Calculated properties

ordered K0.5Na0.5H (P4/mmm), [110]–[001] shear strain: +1.5% | HSE06@PBE | calculated min. direct gap 3.734 eV